First-principles data

SrAs2O4 (C2)
functional: r²SCAN+rVV10
mean Bader basin volume (Sr): 17.1 Å³
mean Bader basin volume (As): 20.5 Å³
mean Bader basin volume (O): 15.7 Å³

C9H6Cu3O9 (P21/m)
functional: r²SCAN+rVV10 shifted to the HSE06 gap
refractive index at long wavelengths: 1.79
electronic permittivity: 3.22
refractive index at 589 nm: 1.83
birefringence at long wavelengths: 0.337
birefringence at 589 nm: 0.368
Abbe number: 27

B2CoCr2 (P4/mbm)
functional: DFT-r2SCAN
unscreened plasma energy of free electrons: 2.91 eV
least unscreened plasma energy over polarisations: 2.75 eV
lowest plasmon: 12.36 eV
sunlight absorbed by an opaque piece: 44 %
daylight through a 10 nm film: 19 %
width of hyperbolic range: 0.00 eV

KMo2O8Y (P-3m1)
functional: r²SCAN shifted to the HSE06 gap
refractive index at long wavelengths: 1.80
electronic permittivity: 3.23
refractive index at 589 nm: 1.84
birefringence at long wavelengths: 0.047
birefringence at 589 nm: 0.049
Abbe number: 30